| crystal | symmetry | system | theory | remark | result |
|---|---|---|---|---|---|
| single Cr adatom on a free-standing pristine 1H-TaS2 monolayer | - | in its adsorbed configuration | rev-vdW-DF2 | - | Bader charge of Cr 0.90 e; shortest Cr-S distance 2.18 Å; shortest Cr-Ta distance 2.89 Å |
| 1T-HfSe2 monolayer, free-standing, with one top-side Se point vacancy and one Cr atom | - | adsorption site on approach from below | r²SCAN+rVV10 | - | Bader charge of Cr 0.83 e; shortest Cr-Se distance 2.40 Å; shortest Cr-Hf distance 3.20 Å |
| RuAl | Pm-3m | Cr on Al's site at the top of the slip by [001] on (110) | r²SCAN | this method probably overstates the magnetism | Bader charge of Cr at the site nearest the fault plane 0.75 e; d_min(Cr–X) at the site nearest the fault plane, X = any neighboring atom 2.321 Å; QTAIM charge of Cr at a site remote from the fault 0.88 e; distance between Cr and its closest neighboring atom, far from the fault 2.542 Å |
| single Cr adatom on free-standing monolayer h-BN with one B monovacancy under 4% biaxial tensile strain | - | in its adsorbed configuration | r²SCAN+rVV10 | - | Bader charge of Cr 1.49 e; Hirshfeld magnetic moment of Cr 2.81 μB; net spin moment 3 μB; shortest Cr-N distance 1.84 Å |
| 1T-ZrS2 monolayer, free-standing, with one top-side S point vacancy and one Cr atom | - | adsorption site on approach from below | r²SCAN+rVV10 | - | Bader charge of Cr 0.91 e; shortest Cr-S distance 2.27 Å; shortest Cr-Zr distance 3.08 Å |
| one Cr atom on free-standing graphene with a 21.8° tilt boundary of pentagons and heptagons | - | where it lands | r²SCAN+rVV10 | - | Bader charge of Cr 0.97 e; Hirshfeld magnetic moment of Cr 4.27 μB; net spin moment 4 μB; shortest Cr-C distance 2.29 Å |